DFT results

[EAM (force field)] Ni3Al4 (space group C2/m), (001) surface, 13.6 Å film: surface energy = 1.64 J/m²
[PBE+D3(BJ)] iron cobalt oxide FeCoO4 (space group #10), atomically thin sheet, 1-layer-thick film: ΔEf = -0.94 eV atom⁻¹